First-principles data

palladium(II) chloride (PdCl₂) (space group P2₁/c) by HSE06 → calculated band gap 1.76 eV
Mg₄GeSi (space group P4/mmm) by r²SCAN → calculated band gap 0.33 eV
Cs₂SnI₄ (space group I4/mmm) by HSE06 → calculated band gap 1.17 eV
NaSmO₂ (space group I4₁/amd) by HSE06 (remark: 4f levels left out) → calculated band gap 5.33 eV
Th₃Fe₃Sb₄ (space group I-43d) by r²SCAN → calculated band gap 0.00 eV
K₂Ag₂GeS₄ (space group Fddd) by HSE06 → calculated band gap 2.80 eV
RbMnCrF6 (space group F-43m) by PBE → calculated band gap 1.72 eV
Li₅NCl₂ (space group Immm) by r²SCAN → calculated band gap 2.84 eV